{"compound": "Cr2SOBr2", "system": "sheet", "method": "rev-vdW-DF2", "remark": "doubtful: it includes the strain energy of another functional's geometry", "ΔE_mix vs. isostructural 2D CrSBr and 2D CrOBr [meV atom⁻¹]": 181.0}